* H-terminated 4H-SiC(0001) (one H per surface Si atom), reaction Si-H* + SiMe3(NMe2) → Si-SiMe3* + HNMe2 (SiMe3(NMe2) = (dimethylamino)trimethylsilane), 0.98 nm² surface unit cell: r2SCAN+rVV10 (remark: on the hexagonally stacked one of this polytype's two terraces) dTS(H–N) of the bond formed in the reaction 1.02 Å, Si-Si separation at the saddle point (bond formed in the reaction) 3.15 Å, Si–H separation at the saddle point for the bond that breaks 3.04 Å, Si–N separation at the saddle point for the bond that breaks 2.27 Å, lower bound on the imaginary frequency along the reaction coordinate at the transition state 108 cm⁻¹, ZPE(TS) − ZPE(separated reactants) 0.20 eV
* amorphous Al2O3 surface with an OH density of 7.2 nm⁻², reaction C6H4N3* + H2 → benzotriazole + H* at a full inhibitor layer of benzotriazole (bound by benzotriazole + OH* → C6H4N3* + H2O; 3.6 per nm²), 1.11 nm² surface unit cell: r2SCAN+rVV10 (remark: one patch of a glass that a learned potential made; other bonds change too; the slab has a lower form) dTS(H–N) of the bond formed in the reaction 1.26 Å, dTS(H–Al) of the bond formed in the reaction 1.79 Å, transition-state distance of the cleaved H-H bond 1.03 Å, N–Al separation at the saddle point for the bond that breaks 2.02 Å, lower bound on the imaginary frequency along the reaction coordinate at the transition state 884 cm⁻¹, ZPE(TS) − ZPE(separated reactants) 0.16 eV
* α-cristobalite SiO2(101) with 4.9 single silanols per nm², reaction O-Zr(NMe2)3* → O-Zr(NMe2)(NMeCH2)* + HNMe2 (hydrogen transfer between ligands; following O-H* + Zr(NMe2)4 → O-Zr(NMe2)3* + HNMe2; the grafted Zr is bonded to one O and one OH of the surface), 1.63 nm² cell: r2SCAN+rVV10 transition-state interatomic distance of the H–N bond made in the reaction 1.35 Å, transition-state interatomic distance of the Zr–C bond made in the reaction 2.38 Å, R(C-H) in the transition-state geometry, bond broken 1.45 Å, R(Zr-N) in the transition-state geometry, bond broken 2.23 Å, lower-bound estimate of the transition structure's imaginary frequency 1403 cm⁻¹
* amorphous Si3N4 with 4.3 NH2 and 4.3 NH per nm², carrying the product of N-H* + Mo(NMe2)4 → N-Mo(NMe2)3* + HNMe2, reaction Mo(NMe2)3* + H2 → MoH(NMe2)2* + HNMe2, 1.16 nm² surface unit cell: r2SCAN+rVV10 (remark: one patch of a glass that a learned potential made; the reference surface relaxed to a lower form; the slab has a lower form) dTS(H–N) of the bond formed in the reaction 1.32 Å, dTS(Mo–H) of the bond formed in the reaction 1.92 Å, transition-state distance of the cleaved H-H bond 1.01 Å, Mo–N separation at the saddle point for the bond that breaks 2.10 Å, lower bound on the imaginary frequency along the reaction coordinate at the transition state 1146 cm⁻¹, ZPE(TS) − ZPE(separated reactants) 0.12 eV
* hydroxylated hexagonal La2O3(0001) (10.0 OH nm⁻²), reaction O-H* + O-Hf(NEtMe)3* → (O)2Hf(NEtMe)2* + HNEtMe (later ligand exchange; following O-H* + Hf(NEtMe)4 → O-Hf(NEtMe)3* + HNEtMe; the grafted Hf is bonded to one O and one OH of the surface), surface cell area 1.20 nm²: r2SCAN+rVV10 transition-state interatomic distance of the H–N bond made in the reaction 1.41 Å, transition-state interatomic distance of the Hf–O bond made in the reaction 2.20 Å, R(O-H) in the transition-state geometry, bond broken 1.16 Å, R(Hf-N) in the transition-state geometry, bond broken 2.36 Å, lower-bound estimate of the transition structure's imaginary frequency 797 cm⁻¹
* amorphous Ta2O5 with 4.7 OH per nm², reaction O-H* + Mo(NtBu)2(NMe2)2 → O-Mo(NtBu)(NHtBu)(NMe2)2* (Mo(NtBu)2(NMe2)2 = bis(tert-butylimido)bis(dimethylamido)molybdenum), 1.27 nm² cell: r2SCAN+rVV10 (remark: crowded by its periodic images; one patch of a glass that a learned potential made; the slab has a lower form) dTS(H–N) of the bond formed in the reaction 1.41 Å, dTS(Mo–O) of the bond formed in the reaction 3.29 Å, O–H separation at the saddle point for the bond that breaks 1.11 Å, lower bound on the imaginary frequency along the reaction coordinate at the transition state 112 cm⁻¹
* amorphous InGaZnO4 with 6.9 OH per nm², reaction O-Zr(NMe2)3* + H2O → O-Zr(NMe2)2(OH)* + HNMe2 (co-reactant's ligand exchange; following O-H* + Zr(NMe2)4 → O-Zr(NMe2)3* + HNMe2; the grafted Zr is bonded to one O and one OH of the surface), 1.16 nm² cell: r2SCAN+rVV10 (remark: one patch of a glass that a learned potential made) transition-state interatomic distance of the H–N bond made in the reaction 1.39 Å, transition-state interatomic distance of the Zr–O bond made in the reaction 2.36 Å, R(O-H) in the transition-state geometry, bond broken 1.14 Å, R(Zr-N) in the transition-state geometry, bond broken 2.24 Å, lower-bound estimate of the transition structure's imaginary frequency 650 cm⁻¹
* bare TiN(100), reaction SiMe3(NHSiMe3) → hmds* + H* (by N-H scission, with the H going to the surface's N; SiMe3(NHSiMe3) = hexamethyldisilazane), 1.16 nm² cell: r2SCAN+rVV10 dTS(H–N) of the bond formed in the reaction 1.29 Å, N–H separation at the saddle point for the bond that breaks 1.41 Å, lower bound on the imaginary frequency along the reaction coordinate at the transition state 1351 cm⁻¹
* Si(100)-(2×1), with one NH2 and one H on each dimer, and every NH2 on the same side of the row, reaction N-H* + SiMe3(NMe2) → N-SiMe3* + HNMe2 (SiMe3(NMe2) = (dimethylamino)trimethylsilane), 1.18 nm² cell: r2SCAN+rVV10 dTS(H–N) of the bond formed in the reaction 1.08 Å, dTS(Si–N) of the bond formed in the reaction 2.42 Å, N–H separation at the saddle point for the bond that breaks 1.65 Å, Si–N separation at the saddle point for the bond that breaks 1.89 Å, lower bound on the imaginary frequency along the reaction coordinate at the transition state 160 cm⁻¹, ZPE(TS) − ZPE(separated reactants) 0.05 eV
* AlN(0001), with NH2 on three in four of the top Al atoms and NH3 on the rest, reaction AcOH → C2H3O2* + H* (AcOH = acetic acid), 1.00 nm² cell: r2SCAN+rVV10 (remark: the polar slab has an unscreened field) dTS(H–N) of the bond formed in the reaction 1.44 Å, O–H separation at the saddle point for the bond that breaks 1.11 Å, lower bound on the imaginary frequency along the reaction coordinate at the transition state 108 cm⁻¹, ZPE(TS) − ZPE(separated reactants) -0.02 eV
* hydroxylated monoclinic HfO2(001) with 7.6 bridging OH/nm², reaction O-H* + (O)2Hf(NMe2)2* → (O)3Hf(NMe2)* + HNMe2 (later ligand exchange; following O-H* + Hf(NMe2)4 → O-Hf(NMe2)3* + HNMe2 and then O-H* + O-Hf(NMe2)3* → (O)2Hf(NMe2)2* + HNMe2; the grafted Hf is bonded to three O of the surface), surface cell area 1.06 nm²: r2SCAN+rVV10 transition-state interatomic distance of the H–N bond made in the reaction 1.53 Å, transition-state interatomic distance of the Hf–O bond made in the reaction 2.12 Å, R(O-H) in the transition-state geometry, bond broken 1.09 Å, TS bond length of the shorter of the two Hf–N bonds that are cleaved 2.21 Å, TS bond length of the longer of the two Hf–N bonds that are cleaved 4.45 Å, lower-bound estimate of the transition structure's imaginary frequency 465 cm⁻¹
* hexagonal wurtzite ZnO(0001) surface hydroxylated with 5.6 bridge-bonded OH per nm², reaction O-H* + SnMe(NMe2)3 → O-SnMe(NMe2)2* + HNMe2 (first ligand exchange), surface cell area 1.08 nm²: r2SCAN+rVV10 (remark: the polar slab has an unscreened field) transition-state interatomic distance of the H–N bond made in the reaction 1.36 Å, transition-state interatomic distance of the Sn–O bond made in the reaction 2.17 Å, R(O-H) in the transition-state geometry, bond broken 1.16 Å, R(Sn-N) in the transition-state geometry, bond broken 2.33 Å, lower-bound estimate of the transition structure's imaginary frequency 739 cm⁻¹
* hydroxylated monoclinic ZrO2(001), with 7.5 bridging OH per nm², reaction O-H* + Hf(NEtMe)4 → O-Hf(NEtMe)3* + HNEtMe (first ligand exchange), 1.07 nm² surface cell: r2SCAN+rVV10 (remark: crowded by its periodic images) TS bond length of the new H-N bond 1.38 Å, TS bond length of the new Hf-O bond 2.14 Å, saddle-point distance R(O···H) of the bond broken in the reaction 1.15 Å, saddle-point distance R(Hf···N) of the bond broken in the reaction 2.19 Å, lower bound on the imaginary barrier frequency ω‡ 426 cm⁻¹
* Cu2O(100) with 5.6 bridging OH per nm² (a model of copper's native oxide), reaction C6H6N* + H* → aniline at a full inhibitor layer of aniline (bound by aniline + OH* → C6H6N* + H2O; 4.2 per nm²), 1.43 nm² cell: r2SCAN+rVV10 dTS(H–N) of the bond formed in the reaction 1.24 Å, O–H separation at the saddle point for the bond that breaks 1.29 Å, shorter of the two scissile nitrogen–copper bond distances at the transition state 1.98 Å, nitrogen–copper distance in the transition state for the longer of the two such bonds broken in the reaction 3.72 Å, lower bound on the imaginary frequency along the reaction coordinate at the transition state 998 cm⁻¹, zero-point energy (ZPE) correction to the activation barrier -0.12 eV
* (110)-oriented Mo surface carrying 50% of a monolayer of O in threefold hollows with 2×1 ordering, reaction N2H4 → NHNH2* + H* (dissociative adsorption), surface cell area 1.12 nm²: r2SCAN+rVV10 R(H-N) in the transition-state geometry, bond broken 1.43 Å, lower-bound estimate of the transition structure's imaginary frequency 734 cm⁻¹